Task: estimate the MACE-MPA-0 (machine-learned potential) result for KLaBiTaO6 (P4mm) (remark: without LO-TO splitting).
Answer: highest zone-center phonon frequency 735 cm⁻¹

Q: What does GGA-PBE give for Al10Ga2Mn3 (Cm)?
A: The lattice constant a is 5.109 Å, the lattice constant b is 17.24 Å, the lattice constant c is 5.068 Å and the β of the conventional cell is 101.6 °.

Task: estimate the GGA-PBE result for CuRuTaTi (F-43m) (at a pressure of 2 GPa) (remark: without LO-TO splitting).
Answer: highest zone-center phonon frequency 221 cm⁻¹

Q: What does LDA (VWN) give for AgAl2NaS4 (C2/m) (at a pressure of 1 GPa)?
A: The calculated band gap is 1.82 eV.